DFT results

Within EAM (force field), Fe2Co2Pd3Ni [P2/m] is found to have a cell volume per atom of 12.8 Å^3/atom.
Hf3ZrSe8 [P2/m] was studied in r²SCAN+D3(BJ), where its cell volume per atom equals 25.2 Å^3/atom.
Within optB86b-vdW, Ag3As [Pmm2] is found to have a cell volume per atom of 17.7 Å^3/atom.
Within PW91, NiZnS2 [C2/m] is found to have a cell volume per atom of 16.7 Å^3/atom.
Within MACE-MPA-0 (machine-learned potential), MnFeSn4 [I422] is found to have a cell volume per atom of 19.7 Å^3/atom.
ordered Sn0.125Si0.375Ge0.5 [P-4m2] (+0.8% uniaxial strain along [001]) was studied in GGA-PBE, where its cell volume per atom equals 23.8 Å^3/atom.
Within RPBE, Sn2STe [P4/mmm] (at 0.5 GPa) is found to have a cell volume per atom of 29.9 Å^3/atom.
Within r²SCAN, LaBi2O4Cl [P4/mmm] is found to have a cell volume per atom of 17.9 Å^3/atom.